Li$_{2}$SrZnF$_{6}$ (#146) by r2SCAN + spin-orbit coupling -> magnitude of the valence-band spin splitting 2 meV, conduction band spin-splitting energy 0.00 meV
Ba$_{2}$Ga$_{2}$Ge (#12) by DFT-r2SCAN -> stiffness matrix element C$_{46}$ -0.1 GPa
Cs3Rb2NpS6 (C2/m) by r2SCAN+rVV10 -> hole effective mass at 15° from the c* axis 3.1 m_e, effective mass of holes at 15° to the a-axis 5.0 m_e, m*$_{h}$,b 12 m_e
Sc3HfRu4 (R-3m) by DFT-r2SCAN -> reflectivity for light of wavelength 450 nm 41 %, reflectivity for light of wavelength 550 nm 46 %, reflectivity for light of wavelength 633 nm 38 %, reflectivity for light of wavelength 650 nm 36 %
YSc$_{2}$MgRh$_{4}$ (#166) by DFT-r2SCAN -> ρλ figure of merit along the worst transport axis 16.4 ×10⁻¹⁶ Ω m²
C$_{11}$H$_{14}$CuN$_{4}$O$_{7}$ (#2) by r2SCAN+rVV10 shifted to the HSE06 gap -> threshold energy for direct absorption of 1 per micrometer 3.90 eV, theoretical offset of the absorption onset above the band gap 0.22 eV, threshold energy for direct absorption of 10 per micrometer 4.78 eV, coefficient of direct absorption for 589 nm light 0.00 per μm, ideal solar cell efficiency η (thickness L = 0.5 μm, direct absorption) 0.1 %
Hf$_{6}$FeBi$_{2}$ (#189) by DFT-r2SCAN -> magnitude of m$_{s}$(Fe) with SOC 1.74 μB
Tl2UBr2Cl4 (C2/m) by DFT-HSE06 -> theoretical band-gap energy 3.12 eV
PmTb4N5 (I4/m) by DFT-r2SCAN -> energy separation between the two highest valence bands 0.00 eV
SrGa (#2) by DFT-r2SCAN (remark: metallic, and in good metals electrons carry most of the heat) -> bulk-to-shear modulus ratio 1.72, longitudinal wave velocity 3.63 km/s, speed of sound (transverse waves) 2.08 km/s, average sound velocity 2.31 km/s, Debye characteristic temperature 223 K, glass limit of κ$_{lat}$ 0.45 W/m-K
La$_{4}$SbTe$_{2}$S (#10) by r2SCAN+rVV10 -> average volume per atom 31.9 Å3/atom
CsNa$_{2}$VSe$_{4}$ (#121) by r2SCAN+rVV10 -> energy separation between the two highest valence bands 0.00 eV